First-principles data

PET-OMat-S+D3(BJ) (machine-learned potential) predicts that a silicon dopant on a tin site in L12 Pd₃Sn (1 in 8) has a substitutional energy of 0.64 eV.
DFT-LDA predicts that the (100) face of CaPd₂Sn intermetallic in Pna2₁ (7.5 Å film) has an electron work function of 3.24 eV.
r²SCAN gives the (100) surface of Au2Zn2In in P4/mbm (11.7 Å film) a mean nearest-neighbour distance of 2.697 Å, a film thickness (nucleus to nucleus) of 10.06 Å and a minimum distance between any two atoms of 2.640 Å.
GLLB-SC predicts that zirconium tin sulfide (ZrSnS₄) in C2/c has a directionally averaged hole effective mass (harmonic mean) of 1.129 m0.
MS-B86bl predicts that Ca2MgPt4Si3 in P-4m2 has an average DOS within approximately ±0.4 eV of the Fermi level of 0.495 states/eV per atom.
rev-vdW-DF2 gives ordered In₀.₈Ga₀.₂N(100) surface in Imm2 (6.9 Å film) an E_vac − E_CBM of 4.83 eV.
r²SCAN gives a neutral gold interstitial in Sr₂Pd₃AuGa₄ intermetallic in P-4m2 (30-atom cell) a max. displacement of host atoms of 0.544 Å.
r²SCAN predicts that a neutral vacant zinc site (site 2 of 4) in ordered Cd₀.₅Zn₀.₅Te in P1 (32-atom cell) has an average nearest-neighbor outward relaxation at the defect site of -0.127 Å and a max. displacement of host atoms of 0.239 Å.
GGA-PBEsol gives the (110) face of Nb₃Rh intermetallic in Fm-3m (6.8 Å film) an average DOS within approximately ±0.2 eV of the Fermi level of 1.093 states/eV per atom.
HSE gives a bismuth dopant on an yttrium site in yttrium scandium oxide (Y₃ScO₆) in R-3 (1 in 12) a lattice constant a of 9.452 Å, a c lattice constant of 10.97 Å, an avg. dopant–NN distance (6 neighbors) of 2.363 Å and a relative change in volume per atom of 0.888 %.
AM05 gives Cd₂Hg₂S₃Se₃Zn₂ in Cm a directionally averaged hole effective mass (harmonic mean) of 0.169 m0.
r²SCAN gives a neutral vacant aluminum site in Zr₃Ir₂RhAl₃ intermetallic in P31m (27-atom cell, from the pure elements) an energy of formation of 2.74 eV.
r²SCAN gives the (110) face of magnesium indium nitride (Mg₄In₂N) in I4₁/amd (6.2 Å film) an average DOS within approximately ±0.2 eV of the Fermi level of 0.424 states/eV per atom.
GGA-PBEsol predicts that the (100) face of RuCo₂Ni₂ intermetallic in C2/m (3.6 Å film) has a calculated energy band gap of 0.00 eV.
r²SCAN gives an indium dopant on a germanium site (next to 1 Ge and 3 Si) in GeSi₄Sn in P3m1 (1 in 6) an average DOS within approximately ±0.4 eV of the Fermi level of 0.085 states/eV per atom.
SevenNet-l3i5 (machine-learned potential) gives the (110) face of lanthanum rhodium germanide (LaRhGe) in I4₁md (4.6 Å film) a specific surface energy of 0.89 J m⁻².